DFT results

Within scalar-relativistic CCSD(T), an isolated neutral F–Ne atom pair (pair energy minus the sum of the isolated-atom energies, lowest state found) (remark: not checked against measurements) is found to have an interaction energy at a separation of 0.07 Å of 11654.0 eV, an interaction energy at a separation of 0.1 Å of 6914.5 eV, an interaction energy at a separation of 0.125 Å of 4847.7 eV, an interaction energy at a separation of 0.15 Å of 3570.1 eV, an interaction energy at a separation of 0.2 Å of 2156.6 eV and an interaction energy at a separation of 0.25 Å of 1413.5 eV.

Within scalar-relativistic Hartree-Fock, an isolated neutral C–V atom pair (pair energy minus the sum of the isolated-atom energies, lowest state found) (remark: not checked against measurements) is found to have an interaction energy at a separation of 0.35 Å of 863.0 eV, an interaction energy at a separation of 0.4 Å of 623.0 eV, an interaction energy at a separation of 0.45 Å of 462.4 eV, an interaction energy at a separation of 0.5 Å of 347.0 eV, an interaction energy at a separation of 0.6 Å of 192.8 eV and an interaction energy at a separation of 0.7 Å of 106.6 eV.

an isolated pair of neutral Al and Fe atoms (lowest electronic state found, relative to the separate atoms) was studied in scalar-relativistic r2SCAN (remark: not checked against measurements), where its interaction energy at a separation of 1 Å equals 55.72 eV, its interaction energy at a separation of 1.1 Å equals 34.84 eV, its interaction energy at a separation of 1.2 Å equals 21.80 eV, its interaction energy at a separation of 1.3 Å equals 13.74 eV, its interaction energy at a separation of 1.4 Å equals 8.607 eV and its interaction energy at a separation of 1.5 Å equals 5.203 eV.

Within scalar-relativistic MP2, an isolated pair of neutral Rh and Tl atoms (lowest electronic state found, relative to the separate atoms) (remark: not checked against measurements; lacks spin-orbit coupling, which matters here) is found to have an interaction energy at a separation of 1.1 Å of 193.3 eV, an interaction energy at a separation of 1.2 Å of 125.5 eV, an interaction energy at a separation of 1.3 Å of 81.23 eV, an interaction energy at a separation of 1.4 Å of 51.86 eV, an interaction energy at a separation of 1.5 Å of 32.28 eV and an interaction energy at a separation of 1.6 Å of 19.51 eV.

Within scalar-relativistic r2SCAN, an isolated neutral Cd–Au atom pair (pair energy minus the sum of the isolated-atom energies, lowest state found) (remark: not checked against measurements) is found to have an interaction energy at a separation of 0.9 Å of 484.0 eV, an interaction energy at a separation of 1 Å of 308.3 eV, an interaction energy at a separation of 1.1 Å of 199.7 eV, an interaction energy at a separation of 1.2 Å of 130.4 eV, an interaction energy at a separation of 1.3 Å of 85.65 eV and an interaction energy at a separation of 1.4 Å of 56.10 eV.

Within scalar-relativistic LDA, an isolated neutral Ni–Sr atom pair (pair energy minus the sum of the isolated-atom energies, lowest state found) (remark: not checked against measurements) is found to have an interaction energy at a separation of 2 Å of -2.822 eV.

Within scalar-relativistic PBE0, an isolated neutral Si–V atom pair (pair energy minus the sum of the isolated-atom energies, lowest state found) (remark: not checked against measurements) is found to have an interaction energy at a separation of 1.6 Å of 2.815 eV, an interaction energy at a separation of 1.8 Å of -0.219 eV and an interaction energy at a separation of 2 Å of -1.420 eV.

Within scalar-relativistic PBE0, an isolated neutral H–Zr atom pair (pair energy minus the sum of the isolated-atom energies, lowest state found) (remark: not checked against measurements) is found to have an interaction energy at a separation of 0.05 Å of 7663.0 eV, an interaction energy at a separation of 0.07 Å of 4799.9 eV, an interaction energy at a separation of 0.1 Å of 2815.5 eV, an interaction energy at a separation of 0.125 Å of 1958.3 eV, an interaction energy at a separation of 0.15 Å of 1422.7 eV and an interaction energy at a separation of 0.2 Å of 824.9 eV.

an isolated pair of neutral Li and Co atoms (lowest electronic state found, relative to the separate atoms) was studied in scalar-relativistic LDA (remark: not checked against measurements), where its interaction energy at a separation of 0.07 Å equals 10044.1 eV, its interaction energy at a separation of 0.1 Å equals 5900.3 eV, its interaction energy at a separation of 0.125 Å equals 4134.5 eV, its interaction energy at a separation of 0.15 Å equals 3036.8 eV, its interaction energy at a separation of 0.2 Å equals 1767.8 eV and its interaction energy at a separation of 0.25 Å equals 1090.8 eV.

Within scalar-relativistic r2SCAN, an isolated neutral Br–Te atom pair (pair energy minus the sum of the isolated-atom energies, lowest state found) (remark: not checked against measurements) is found to have an interaction energy at a separation of 0.7 Å of 909.8 eV, an interaction energy at a separation of 0.8 Å of 553.7 eV, an interaction energy at a separation of 0.9 Å of 342.7 eV, an interaction energy at a separation of 1 Å of 219.7 eV, an interaction energy at a separation of 1.1 Å of 145.3 eV and an interaction energy at a separation of 1.2 Å of 97.75 eV.

Within scalar-relativistic MP2, an isolated neutral Hf–Pb atom pair (pair energy minus the sum of the isolated-atom energies, lowest state found) (remark: not checked against measurements; lacks spin-orbit coupling, which matters here) is found to have an interaction energy at a separation of 1.2 Å of 140.8 eV, an interaction energy at a separation of 1.3 Å of 93.47 eV, an interaction energy at a separation of 1.4 Å of 62.13 eV, an interaction energy at a separation of 1.5 Å of 41.03 eV, an interaction energy at a separation of 1.6 Å of 26.69 eV and an interaction energy at a separation of 1.8 Å of 10.16 eV.

an isolated neutral Ne–Ti atom pair (pair energy minus the sum of the isolated-atom energies, lowest state found) was studied in scalar-relativistic LDA (remark: not checked against measurements), where its interaction energy at a separation of 0.9 Å equals 66.32 eV, its interaction energy at a separation of 1 Å equals 43.86 eV, its interaction energy at a separation of 1.1 Å equals 28.45 eV, its interaction energy at a separation of 1.2 Å equals 18.02 eV, its interaction energy at a separation of 1.3 Å equals 11.22 eV and its interaction energy at a separation of 1.4 Å equals 6.913 eV.

an isolated pair of neutral V and Br atoms (lowest electronic state found, relative to the separate atoms) was studied in scalar-relativistic LDA (remark: not checked against measurements), where its interaction energy at a separation of 2 Å equals -3.727 eV.

an isolated pair of neutral Si and Cu atoms (lowest electronic state found, relative to the separate atoms) was studied in scalar-relativistic CCSD(T) (remark: not checked against measurements), where its interaction energy at a separation of 0.5 Å equals 790.3 eV, its interaction energy at a separation of 0.6 Å equals 459.0 eV, its interaction energy at a separation of 0.7 Å equals 269.6 eV, its interaction energy at a separation of 0.8 Å equals 154.0 eV, its interaction energy at a separation of 0.9 Å equals 89.88 eV and its interaction energy at a separation of 1 Å equals 54.12 eV.

an isolated neutral Sb–W atom pair (pair energy minus the sum of the isolated-atom energies, lowest state found) was studied in scalar-relativistic CCSD(T) (remark: not checked against measurements), where its interaction energy at a separation of 1 Å equals 291.3 eV.

an isolated pair of neutral Zn and Cs atoms (lowest electronic state found, relative to the separate atoms) was studied in scalar-relativistic r2SCAN (remark: not checked against measurements), where its interaction energy at a separation of 0.7 Å equals 773.3 eV, its interaction energy at a separation of 0.8 Å equals 467.0 eV, its interaction energy at a separation of 0.9 Å equals 284.3 eV, its interaction energy at a separation of 1 Å equals 177.6 eV, its interaction energy at a separation of 1.1 Å equals 114.8 eV and its interaction energy at a separation of 1.2 Å equals 76.50 eV.

Within scalar-relativistic r2SCAN, an isolated neutral Al–Hg atom pair (pair energy minus the sum of the isolated-atom energies, lowest state found) (remark: not checked against measurements) is found to have an interaction energy at a separation of 0.6 Å of 853.4 eV, an interaction energy at a separation of 0.7 Å of 510.2 eV, an interaction energy at a separation of 0.8 Å of 320.1 eV, an interaction energy at a separation of 0.9 Å of 204.6 eV, an interaction energy at a separation of 1 Å of 130.0 eV and an interaction energy at a separation of 1.1 Å of 83.28 eV.

Within scalar-relativistic LDA, an isolated pair of neutral Li and Cu atoms (lowest electronic state found, relative to the separate atoms) (remark: not checked against measurements) is found to have an interaction energy at a separation of 0.3 Å of 727.7 eV, an interaction energy at a separation of 0.35 Å of 492.4 eV, an interaction energy at a separation of 0.4 Å of 347.2 eV, an interaction energy at a separation of 0.45 Å of 253.1 eV, an interaction energy at a separation of 0.5 Å of 188.7 eV and an interaction energy at a separation of 0.6 Å of 108.0 eV.

an isolated neutral Cd–Hg atom pair (pair energy minus the sum of the isolated-atom energies, lowest state found) was studied in scalar-relativistic r2SCAN (remark: not checked against measurements), where its interaction energy at a separation of 2.6 Å equals 0.275 eV, its interaction energy at a separation of 2.8 Å equals 0.040 eV and its interaction energy at a separation of 3 Å equals -0.052 eV.

Within scalar-relativistic r2SCAN, an isolated neutral Fe–Au atom pair (pair energy minus the sum of the isolated-atom energies, lowest state found) (remark: not checked against measurements) is found to have an interaction energy at a separation of 0.8 Å of 428.9 eV, an interaction energy at a separation of 0.9 Å of 255.5 eV, an interaction energy at a separation of 1 Å of 156.8 eV, an interaction energy at a separation of 1.1 Å of 98.46 eV, an interaction energy at a separation of 1.2 Å of 62.80 eV and an interaction energy at a separation of 1.3 Å of 39.87 eV.

Within scalar-relativistic LDA, an isolated neutral Sr–Tl atom pair (pair energy minus the sum of the isolated-atom energies, lowest state found) (remark: not checked against measurements) is found to have an interaction energy at a separation of 0.8 Å of 697.1 eV, an interaction energy at a separation of 0.9 Å of 429.3 eV and an interaction energy at a separation of 1 Å of 271.0 eV.

Within scalar-relativistic LDA, an isolated neutral Sb–Bi atom pair (pair energy minus the sum of the isolated-atom energies, lowest state found) (remark: not checked against measurements; lacks spin-orbit coupling, which matters here) is found to have an interaction energy at a separation of 2 Å of 1.113 eV, an interaction energy at a separation of 2.2 Å of -2.510 eV and an interaction energy at a separation of 2.4 Å of -3.835 eV.

Within scalar-relativistic CCSD(T), an isolated neutral Cr–Rb atom pair (pair energy minus the sum of the isolated-atom energies, lowest state found) (remark: not checked against measurements) is found to have an interaction energy at a separation of 0.35 Å of 4174.7 eV, an interaction energy at a separation of 0.4 Å of 2852.4 eV, an interaction energy at a separation of 0.45 Å of 2021.8 eV, an interaction energy at a separation of 0.5 Å of 1484.4 eV, an interaction energy at a separation of 0.6 Å of 853.7 eV and an interaction energy at a separation of 0.7 Å of 512.8 eV.

Within scalar-relativistic MP2, an isolated neutral Mg–Sc atom pair (pair energy minus the sum of the isolated-atom energies, lowest state found) (remark: not checked against measurements) is found to have an interaction energy at a separation of 1.2 Å of 33.53 eV, an interaction energy at a separation of 1.3 Å of 23.20 eV, an interaction energy at a separation of 1.4 Å of 16.36 eV, an interaction energy at a separation of 1.5 Å of 11.89 eV, an interaction energy at a separation of 1.6 Å of 8.888 eV and an interaction energy at a separation of 1.8 Å of 5.282 eV.

Within scalar-relativistic PBE0, an isolated neutral Al–Cu atom pair (pair energy minus the sum of the isolated-atom energies, lowest state found) (remark: not checked against measurements) is found to have an interaction energy at a separation of 1.8 Å of -0.261 eV and an interaction energy at a separation of 2 Å of -1.565 eV.

Within scalar-relativistic r2SCAN, an isolated neutral Ni–I atom pair (pair energy minus the sum of the isolated-atom energies, lowest state found) (remark: not checked against measurements) is found to have an interaction energy at a separation of 0.7 Å of 687.4 eV, an interaction energy at a separation of 0.8 Å of 420.3 eV, an interaction energy at a separation of 0.9 Å of 256.6 eV, an interaction energy at a separation of 1 Å of 155.5 eV, an interaction energy at a separation of 1.1 Å of 95.53 eV and an interaction energy at a separation of 1.2 Å of 59.84 eV.

an isolated neutral Ti–Lu atom pair (pair energy minus the sum of the isolated-atom energies, lowest state found) was studied in scalar-relativistic MP2 (remark: not checked against measurements; far from CCSD(T), as second order isn't enough), where its interaction energy at a separation of 1.3 Å equals 29.47 eV, its interaction energy at a separation of 1.4 Å equals 17.95 eV, its interaction energy at a separation of 1.5 Å equals 10.59 eV and its interaction energy at a separation of 1.6 Å equals 5.913 eV.

Within scalar-relativistic ωB97M-V, an isolated neutral Mn–Os atom pair (pair energy minus the sum of the isolated-atom energies, lowest state found) (remark: not checked against measurements; lacks spin-orbit coupling, which matters here) is found to have an interaction energy at a separation of 1 Å of 132.2 eV, an interaction energy at a separation of 1.1 Å of 77.71 eV, an interaction energy at a separation of 1.2 Å of 45.04 eV, an interaction energy at a separation of 1.3 Å of 25.67 eV, an interaction energy at a separation of 1.4 Å of 14.43 eV and an interaction energy at a separation of 1.5 Å of 8.091 eV.

an isolated pair of neutral Li and In atoms (lowest electronic state found, relative to the separate atoms) was studied in scalar-relativistic r2SCAN (remark: not checked against measurements), where its interaction energy at a separation of 1.4 Å equals 7.186 eV, its interaction energy at a separation of 1.5 Å equals 5.008 eV, its interaction energy at a separation of 1.6 Å equals 3.456 eV, its interaction energy at a separation of 1.8 Å equals 1.538 eV, its interaction energy at a separation of 2 Å equals 0.439 eV and its interaction energy at a separation of 2.2 Å equals -0.305 eV.

an isolated neutral Kr–Ba atom pair (pair energy minus the sum of the isolated-atom energies, lowest state found) was studied in scalar-relativistic PBE0 (remark: not checked against measurements), where its interaction energy at a separation of 2.4 Å equals 2.585 eV, its interaction energy at a separation of 2.6 Å equals 1.350 eV, its interaction energy at a separation of 2.8 Å equals 0.731 eV, its interaction energy at a separation of 3 Å equals 0.425 eV, its interaction energy at a separation of 3.25 Å equals 0.242 eV and its interaction energy at a separation of 3.5 Å equals 0.151 eV.

an isolated neutral Sc–Ru atom pair (pair energy minus the sum of the isolated-atom energies, lowest state found) was studied in scalar-relativistic CCSD(T) (remark: not checked against measurements), where its interaction energy at a separation of 0.7 Å equals 527.2 eV, its interaction energy at a separation of 0.8 Å equals 299.9 eV, its interaction energy at a separation of 0.9 Å equals 173.5 eV, its interaction energy at a separation of 1 Å equals 102.2 eV, its interaction energy at a separation of 1.1 Å equals 60.24 eV and its interaction energy at a separation of 1.2 Å equals 34.43 eV.

an isolated pair of neutral Tc atoms (lowest electronic state found, relative to the separate atoms) was studied in scalar-relativistic LDA (remark: not checked against measurements), where its interaction energy at a separation of 1.3 Å equals 30.14 eV, its interaction energy at a separation of 1.4 Å equals 13.71 eV, its interaction energy at a separation of 1.5 Å equals 3.876 eV, its interaction energy at a separation of 1.6 Å equals -1.762 eV, its interaction energy at a separation of 1.8 Å equals -6.186 eV and its interaction energy at a separation of 2 Å equals -6.448 eV.